Simulation summary

Calculations on the dissociation step Al(CH<sub>3</sub>CH(CH<sub>2</sub>)CH<sub>3</sub>)3F(ad) → Al(CH<sub>3</sub>CH(CH<sub>2</sub>)CH<sub>3</sub>)3(ad) + F(ad) on the Al-terminated γ-TiAl(110) slab with optB88-vdW//rev-vdW-DF2 (remark: this method puts whole depositions too far uphill) yield a reaction energy with each species adsorbed separately of 0.79 eV.
With rev-vdW-DF2, we obtain for the reaction Al(N(CH3)2)2(acac)* → Al(N(CH3)2)(acac)* + N(CH3)2* on Al/Rh-terminated RhAl(110) (acac: acetylacetonate) (remark: this method puts whole depositions too far uphill) a reaction energy with each species adsorbed separately of -0.38 eV.
Calculations on surface decomposition of SiCl<sub>2</sub>F* to SiCl<sub>2</sub>* + F* on the Si termination of tetragonal-phase WSi<sub>2</sub>(112) with rev-vdW-DF2 (remark: not checked against measurements) yield a reaction energy with each species adsorbed separately of -0.28 eV.
With RPBE//rev-vdW-DF2, we obtain for *CH<sub>3</sub>CH → *CH<sub>2</sub>CH + *H over Mo(110) (remark: not checked against measurements) a reaction energy with each species adsorbed separately of -0.55 eV.
Calculations on the reaction Ti(NH2)Cl2* → Ti(HCl)(NH)Cl* on N/Ti-terminated TiN(100) with r2SCAN+rVV10//rev-vdW-DF2 (remark: this method puts whole depositions too far uphill) yield a reaction energy with each species adsorbed separately of 2.51 eV.
Calculations on the surface step AlH<sub>3</sub>* + ScI<sub>3</sub>* → AlH<sub>3</sub>I* + ScI<sub>2</sub>* on the Al/Sc-terminated (111) face of Al<sub>3</sub>Sc with RPBE//rev-vdW-DF2 (remark: this method puts whole depositions too far uphill; a pose with a barely broken bond is lower) yield a reaction energy with each species adsorbed separately of 1.20 eV.
Calculations on the etch step (*Si)2(*SiF)SiF → the surface without it + SiF2(g) (SiF2 leaving, with its neighbour's F) on Si(100)-(2×1), with one F on each dimer atom (1.18 nm² cell) with HSE06-D3(BJ)//r2SCAN+rVV10 (remark: r2SCAN+rVV10 missed its lab check on desorption; for the first to leave a perfect terrace; other bonds change too) yield a ΔE<sub>rxn</sub> (to separated products) of 4.92 eV.
With r2SCAN+rVV10//rev-vdW-DF2, we obtain for SiI<sub>2</sub>OC(CH<sub>3</sub>)(CHC(CH<sub>3</sub>)(O))* → acac* + SiI<sub>2</sub>* on Ni/Si-terminated NiSi(111) (acac: acetylacetonate) (remark: not checked against measurements; the surface itself rearranges; a bond is so stretched that an adsorbate may be little more than its pieces) a reaction energy with each species adsorbed separately of -0.53 eV.
With rev-vdW-DF2, we obtain for the reaction Al(C2H5)2F* → Al(C2H5)F* + C2H5* on Al/Co-terminated CoAl(110) (remark: this method puts whole depositions too far uphill) a reaction energy with each species adsorbed separately of -0.38 eV.
Calculations on the reaction Ca-O + H2O → Ca-OH + H-O of one molecule with one Ca-O bond in amorphous CaMgSi2O6 (lowest found in a search over such bonds) with r2SCAN on r2SCAN+rVV10 geometries (remark: the same calculation in r2SCAN+rVV10 missed its lab check on reaction energies; a learned potential made the glass; the search is unsure in glasses with a metal) yield a ΔE<sub>rxn</sub> (vs. free molecule + empty glass, negative = favourable) of -0.99 eV.
Calculations on the reaction HMe-amd* → Me-amd* + H* on Al/Ni-terminated NiAl(110) (HMe-amd: N,N'-dimethylacetamidine, Me-amd: N,N'-dimethylacetamidinate) with rev-vdW-DF2 (remark: not checked against measurements) yield a reaction energy with each species adsorbed separately of -0.33 eV.
With r2SCAN+rVV10//rev-vdW-DF2, we obtain for Al(CH<sub>3</sub>)<sub>3</sub>Cl* → Al(CH<sub>3</sub>)<sub>2</sub>Cl* + CH<sub>3</sub>* on Al-terminated Al<sub>3</sub>Ta(110) (remark: this method puts whole depositions too far uphill) a reaction energy with each species adsorbed separately of -0.75 eV.